{"formula": "thermal ALD of Cu on Cu(111) from [Cu(iPr-amd)]2, then CH3CH(CH3)OH", "case": "doses: 10 Pa for 2 s then 100 Pa for 10 s, with 5 s purges, iPr-amd: N,N'-diisopropylacetamidinate", "xc": "a mean-field microkinetic model on RPBE//rev-vdW-DF2 (worse than guessing on published processes)", "remark": "this model missed its lab check; the precursor already loosens a ligand as it lands; the model has no sink for the precursor's carbon, so any that stays limits growth; no growth of Cu; that may be false, as this functional puts deposition too far uphill", "net Cu GPC at 100 °C [atoms/nm²]": 0.00, "net Cu GPC at 200 °C [atoms/nm²]": 0.00, "net Cu GPC at 300 °C [atoms/nm²]": 0.00}